Computed values

Crystal & Space group & System & Theory & Volume [Å³/atom] \\
\hline
K3Lu3Se4S2 & C2/m & - & PBEsol & 26.4 \\
AlAs$_7$Ga$_5$In & R3m, #160 & - & r2SCAN & 23.6 \\
BaCaZn & I4mm, #107 & - & PET-OMAD-S (machine-learned potential) & 34.3 \\
AuZn$_5$ & P-62m, #189 & - & r2SCAN & 14.5 \\
Ag$_2$BaMg & R-3m, #166 & - & MACE-MPA-0 (machine-learned potential) & 29.6 \\
TiNb2N3 & P63mc & - & r2SCAN & 12.7 \\
In$_5$NP$_4$ & R3m, #160 & uniaxial [0001] strain of -1.5% & GFN1-xTB (tight binding) & 24.7 \\
ordered Sc$_{0.4}$In$_{0.4}$Al$_{0.2}$N & R-3m, #166 & under 1.5 GPa & optB88-vdW & 11.6 \\
CsZnCuSe2 & Cmme & - & PBEsol & 26.4 \\
Cl$_6$K$_3$Sc & R-3, #148 & uniaxial [0001] strain of +1.6% & r2SCAN & 30.7 \\
CSi3 & P-3m1 & - & LDA & 14.2 \\
Ru2CuAl & Fm-3m & - & r2SCAN & 13.0 \\
GaAl3N3P & Cm & +1.5% biaxial strain in the (010) plane & PET-MAD-S 1.6 (machine-learned potential) & 13.1 \\
Ag$_2$LiNbSSe$_3$ & Cm, #8 & - & r2SCAN & 29.2 \\
LaLuY2O6 & Pm & +0.5% uniaxial strain along [100] & PBEsol & 13.8 \\
La2Mn2O3Te2 & I4/mmm & -2.4% biaxial strain in the (100) plane & Hartree-Fock & 21.8 \\